Calculated properties

With GGA-PBEsol, we obtain for Al8P4As3Sb in P3m1 (-2.25% uniaxial strain along [11-20]) (remark: without LO-TO splitting) a highest optical phonon frequency at Γ of 447 cm^-1. With r²SCAN, we obtain for Sc₂Ru₂Al in Immm (-0.8% biaxial strain in the (001) plane) (remark: without LO-TO splitting) a highest optical phonon frequency at Γ of 378 cm^-1. Calculations on CsScTe₂ in R-3m with SevenNet-l3i5 (machine-learned potential) (remark: without LO-TO splitting) yield a highest optical phonon frequency at Γ of 221 cm^-1. Calculations on TiMoS₄ in R3m with rVV10 (remark: without LO-TO splitting) yield a highest optical phonon frequency at Γ of 423 cm^-1. With GGA-PBEsol, we obtain for RuCoAl in Cmcm (remark: without LO-TO splitting) a highest optical phonon frequency at Γ of 416 cm^-1. With r²SCAN, we obtain for tetragonal YSi₂ (+1.5% biaxial strain in the (110) plane) (remark: without LO-TO splitting) a highest optical phonon frequency at Γ of 411 cm^-1. With HSE06, we obtain for MgCu₅ in P6/mmm (remark: without LO-TO splitting) a highest optical phonon frequency at Γ of 297 cm^-1. Calculations on ZrAuCl₆ in P-1 (-2% biaxial strain in the (010) plane) with r²SCAN+D3(BJ) (remark: without LO-TO splitting) yield a highest optical phonon frequency at Γ of 350 cm^-1. Calculations on ordered W₁.₅Mo₁.₅Al in R32 with HSE06 (remark: without LO-TO splitting) yield a highest optical phonon frequency at Γ of 360 cm^-1. Calculations on Hf₂SnSb₃ in P-4m2 with GGA-PBEsol (remark: without LO-TO splitting) yield a highest optical phonon frequency at Γ of 204 cm^-1. With r²SCAN, we obtain for ordered InP₀.₄As₀.₆ in Cm (at 3 GPa) (remark: without LO-TO splitting) a highest optical phonon frequency at Γ of 338 cm^-1. With HSE06, we obtain for Pb₃HgSe₂Te₂ in R3m (remark: without LO-TO splitting) a highest optical phonon frequency at Γ of 142 cm^-1.